Within r2SCAN+D3(BJ)-ATM, Ta3ZrO6 (space group R-3) is found to have a CBM effective mass of 2.61 m₀. AlInCu2SeS3 (space group P1) was studied in DFT (PBEsol), where its CBM effective mass equals 0.12 m₀. Within HISS+SOC, Hg3Cd4S6Se (space group R3m) is found to have a CBM effective mass of 0.12 m₀. AlCrH6 (space group R-3) was studied in PBEsol+U+SOC, where its CBM effective mass equals 0.71 m₀.